First-principles data

r2SCAN-D4//ωB97X-D3(BJ) predicts that the gas-phase oxidative addition Rh(CH2CHCH2)(CO) + H2O → RhH(CH2CHCH2)(OH)(CO) (remark: the same calculation in ωB97M-V missed its lab check on activation energies) has a ΔH‡ (298 K, singlet path, vs. separated reactants) of 14.7 kJ mol⁻¹. optB88-vdW//PBE0-D3(BJ) gives the gas-phase reaction Ni(tmeda)Cl2 → Ni(CH3N(CH2)CH2CH2N(CH3)CH3)Cl + HCl (tmeda: tetramethylethylenediamine) (remark: the same calculation in ωB97M-V missed its lab check on main-group barriers; the saddle lies below the separated products; a bond opens before this saddle, over an unknown barrier) an enthalpy of activation at 298 K for a single step of 165.1 kJ mol⁻¹. ωB97M-V//PBE0-D3(BJ) predicts that the gas-phase reaction Mo(NEt2)5 → MoH(NEt2)4 + EtN=CHMe (remark: not checked against measurements) has a ΔH‡ (298 K), one step of 157.1 kJ mol⁻¹, a ΔG‡ (298 K, 1 bar), one step of 155 kJ mol⁻¹, a ΔG‡ (500 K, 1 bar), one step of 155 kJ mol⁻¹ and a ΔG‡ (700 K, 1 bar), one step of 155 kJ mol⁻¹. ωB97M(2)//PBE0-D3(BJ) predicts that the gas-phase reaction Si(NMe2)3(OEt) → Si(NMe2)3(OH) + C2H4 (remark: not checked against measurements) has a ΔH‡ (298 K), one step of 268.7 kJ mol⁻¹. ωB97M-V//PBE0-D3(BJ) predicts that the gas-phase reaction Ti(OiPr)4 + HF → TiF(OiPr)3 + iPrOH (remark: not checked against measurements; the reactants first form a complex; the barrier from the reactants' complex may be much higher) has a Δ‡H (one step, 298 K, from separated reactants) of -26.1 kJ mol⁻¹, a ΔG^‡ at 298 K, 1 bar for one step, referenced to isolated reactants of 20 kJ mol⁻¹, a ΔG^‡ at 500 K, 1 bar for one step, referenced to isolated reactants of 52 kJ mol⁻¹ and a ΔG^‡ at 700 K, 1 bar for one step, referenced to isolated reactants of 83 kJ mol⁻¹. CCSD(T)//ωB97M-V gives the gas-phase reaction BiI3 + H2O → BiI2(OH) + HI (remark: not checked against measurements; the saddle lies below the separated products; the barrier from the reactants' complex may be much higher) a Δ‡H (one step, 298 K, from separated reactants) of 80.3 kJ mol⁻¹. PBE0-D3(BJ)//ωB97X-D3(BJ) gives the homogeneous gas reaction in which Rh(CH$_{2}$CHCH$_{2}$)(CO) oxidatively adds CH$_{3}$CH$_{2}$I to afford Rh(CH$_{2}$CHCH$_{2}$)(C$_{2}$H$_{5}$)I(CO) (remark: the same calculation in ωB97M-V missed its lab check on activation energies; backside and radical paths weren't searched) a ΔH‡ (298 K, singlet path, vs. separated reactants) of -40.9 kJ mol⁻¹. ωB97M(2)//PBE0-D3(BJ) predicts that the gas-phase reaction RhCp(C2H4)2 + NH3 → Rh(NH2)(C2H4)2 + CpH (remark: not checked against measurements; the saddle lies below the separated products; the barrier from the reactants' complex may be much higher) has a Δ‡H (one step, 298 K, from separated reactants) of 177.7 kJ mol⁻¹. CCSD(T)//PBE0-D3(BJ) predicts that the gas-phase reaction CoCp2 → Co + [CH]1[CH][CH][CH]([CH]2[CH][CH][CH][CH]2)[CH]1 (remark: the same calculation in ωB97M-V missed its lab check on main-group barriers; the saddle lies below the separated products; a large T1 diagnostic; a ground state's spin is unsure; a bond opens before this saddle, over an unknown barrier; the products need a change of spin) has an enthalpy of activation at 298 K for a single step of 287.6 kJ mol⁻¹. r2SCAN-D4//PBE0-D3(BJ) predicts that the gas-phase reaction Ge(OMe)4 + H2S → Ge(OMe)3(SH) + MeOH (remark: not checked against measurements; the barrier from the reactants' complex may be much higher) has a Δ‡H (one step, 298 K, from separated reactants) of 49.8 kJ mol⁻¹. ωB97M(2)//PBE0-D3(BJ) gives the gas-phase reaction MoOBr4 + SiH4 → Mo(O)HBr3 + SiH3Br (remark: not checked against measurements) a Δ‡H (one step, 298 K, from separated reactants) of 82.0 kJ mol⁻¹. CCSD(T)//PBE0-D3(BJ) predicts that the gas-phase reaction Ni(dmap)2 + HF → NiF(dmap) + Hdmap (dmap: 1-dimethylamino-2-propoxo) (remark: not checked against measurements; the saddle lies below the separated products; a ground state's spin is unsure; the reactants first form a complex; the products need a change of spin; the barrier from the reactants' complex may be much higher) has a Δ‡H (one step, 298 K, from separated reactants) of 4.0 kJ mol⁻¹. r2SCAN-D4//ωB97X-D3(BJ) gives the gas-phase reaction HfCpCl3 + B(OH)(OSiH3)2 → Hf(OB(OSiH3)2)CpCl2 + HCl (second reactant: a molecular model of boron's hydroxyl; surface modeled: silica) (remark: not checked against measurements) a ΔH‡ (298 K, singlet path, vs. separated reactants) of 15.9 kJ mol⁻¹. r2SCAN-D4//ωB97X-D3(BJ) gives the addition WOF$_{4}$(g) + SiH$_{4}$(g) → WH(SiH$_{3}$O)F$_{4}$(g) (remark: not checked against measurements) a ΔH‡ (298 K, singlet path, vs. separated reactants) of 97.3 kJ mol⁻¹. PBE0-D3(BJ) predicts that the gas-phase reaction Mo(CH2CHCH2)4 → Mo(CH2CHCH2)2 + CH2CHCH2CH2CHCH2 (remark: the same calculation in ωB97M-V missed its lab check on main-group barriers; the saddle lies below the separated products; the products need a change of spin) has an enthalpy of activation at 298 K for a single step of 123.4 kJ mol⁻¹ and an entropy of activation at 298 K and 1 bar for a single step of 7 J/(mol K). ωB97M-V//ωB97X-D3(BJ) gives the homogeneous gas reaction in which Ru(CO)$_{3}$ oxidatively adds N$_{2}$H$_{4}$ to afford Ru(NH$_{2}$)$_{2}$(CO)$_{3}$ (remark: this method missed its lab check on activation energies; spin-contaminated; a lower saddle may exist) a ΔH‡ (298 K, singlet path, vs. separated reactants) of -0.9 kJ mol⁻¹. r2SCAN-D4//PBE0-D3(BJ) predicts that the gas-phase reaction Hf(NEtMe)4 + H2O → Hf(NEtMe)3(OH) + HNEtMe (remark: not checked against measurements; the reactants first form a complex; the barrier from the reactants' complex may be much higher) has a Δ‡H (one step, 298 K, from separated reactants) of -27.6 kJ mol⁻¹. ωB97M(2)//PBE0-D3(BJ) gives the gas-phase reaction SnEt4 + H2O → SnEt3(OH) + C2H6 (remark: not checked against measurements; the barrier from the reactants' complex may be much higher) a Δ‡H (one step, 298 K, from separated reactants) of 141.8 kJ mol⁻¹. ωB97M-V//PBE0-D3(BJ) gives the gas-phase reaction MoMe6 + NH3 → MoMe5(NH2) + CH4 (remark: not checked against measurements; the barrier from the reactants' complex may be much higher) a Δ‡H (one step, 298 K, from separated reactants) of 74.6 kJ mol⁻¹, a ΔG^‡ at 298 K, 1 bar for one step, referenced to isolated reactants of 124 kJ mol⁻¹, a ΔG^‡ at 500 K, 1 bar for one step, referenced to isolated reactants of 157 kJ mol⁻¹ and a ΔG^‡ at 700 K, 1 bar for one step, referenced to isolated reactants of 188 kJ mol⁻¹. PBE0-D3(BJ) predicts that the gas-phase reaction In(OtBu) → In(OH) + Me2C=CH2 (remark: not checked against measurements) has a ΔH‡ (298 K), one step of 250.0 kJ mol⁻¹ and a ΔS‡ (298 K, 1 bar), one step of 9 J/(mol K). ωB97M-V//PBE0-D3(BJ) predicts that the gas-phase reaction Zr(iPr)(NMe2)3 → ZrH(NMe2)3 + propene (remark: not checked against measurements) has a ΔH‡ (298 K), one step of 123.5 kJ mol⁻¹, a ΔG‡ (298 K, 1 bar), one step of 128 kJ mol⁻¹, a ΔG‡ (500 K, 1 bar), one step of 130 kJ mol⁻¹ and a ΔG‡ (700 K, 1 bar), one step of 133 kJ mol⁻¹. PW6B95-D3(BJ)//ωB97X-D3(BJ) predicts that the reaction TiBr$_{4}$(g) + SiH$_{2}$Cl$_{2}$(g) → Ti(SiHCl$_{2}$)Br$_{3}$(g) + HBr(g) (remark: not checked against measurements) has a ΔH‡ (298 K, singlet path, vs. separated reactants) of 180.8 kJ mol⁻¹. PBE0-D3(BJ) gives the gas-phase reaction SnCl3(OEt) → SnHCl3 + MeCHO (remark: not checked against measurements) a ΔH‡ (298 K), one step of 196.5 kJ mol⁻¹ and a ΔS‡ (298 K, 1 bar), one step of -4 J/(mol K). CCSD(T)//PBE0-D3(BJ) predicts that the gas-phase reaction ZnMe(NEtMe) → ZnHMe + MeN=CHMe (remark: not checked against measurements) has a ΔH‡ (298 K), one step of 164.3 kJ mol⁻¹.